Simulation summary

At the HSE06 on r²SCAN geometries level, an O atom (of a hydroxyl; neighbours Zn at 1.98 Å (which has 5 O), Zn at 2.14 Å (5 O), In at 2.36 Å (6 O); H at 0.967 Å; 0.97 Å from the defect) at interstitial H (charge -1; as a hydroxyl; nearest metals Zn at 2.5 Å, Zn at 2.5 Å, Ga at 2.7 Å, In at 2.9 Å and Ga at 3.0 Å) in InGaZnO4 (amorphous) (remark: such values missed their lab check; a learned potential made the glass; it may ionize in a larger cell; metals trap two of the electrons, and in HSE06 such forms are almost never as stable as charge +1) shows a ¹⁷O QCC (C_Q) of -6.54 MHz and an asymmetry ηQ of the quadrupole coupling tensor of 0.23.